Q: What does r2SCAN give for CuZnGaTe3 (Cm)?
A: The ΔE_f is -0.41 eV per atom.

Task: estimate the r²SCAN+rVV10 result for Li3Pd4Te (I4/mmm).
Answer: ΔE_f -0.45 eV per atom

Task: estimate the r2SCAN result for Ge2TeS (P21/m).
Answer: ΔE_f -0.08 eV per atom

Experimentally, GaAs (F-43m) has a formation enthalpy of -71 kJ/mol (298 K).
Task: estimate the r2SCAN result for GaAs (gallium arsenide).
Answer: ΔE_f -0.45 eV per atom

Q: What does r2SCAN give for TaAuMg₂O₆ (P2₁/m)?
A: The ΔE_f is -2.25 eV per atom.

Task: estimate the r²SCAN+U result for Na5Fe3As2O10 (P1).
Answer: ΔE_f -1.64 eV per atom

Task: estimate the r2SCAN result for BeCd₃S₄ (I4̄2m).
Answer: ΔE_f -0.89 eV per atom

Experimentally, Ca3WO6 (P21/c) has a formation enthalpy of -2933 kJ/mol, or -3.0399 eV/atom (298 K).
Task: estimate the r2SCAN result for Ca3WO6 (R-3).
Answer: ΔE_f -3.07 eV per atom